r²SCAN predicts that Ni7Si2Sb in I4/mmm, No. 139 has a Fermi-level DOS projected onto Ni 3d orbitals (per eV per Ni atom) of 0.47, a Fermi-level DOS projected onto Si 3p orbitals (per eV per Si atom) of 0.27, a Fermi-level DOS projected onto Sb 5s orbitals (per eV per Sb atom) of 0.043 and a Fermi-level DOS projected onto Sb 5p orbitals (per eV per Sb atom) of 0.42. r2SCAN + spin-orbit coupling gives C14H20N2O10 in P-1, No. 2 a spin splitting of the valence band of 0.00 meV, a linear-in-k valence-band spin-splitting parameter of 0.00 eV Å, a conduction band spin-splitting energy of 0.00 meV and a k-linear conduction-band spin-splitting coefficient of 0.00 eV Å.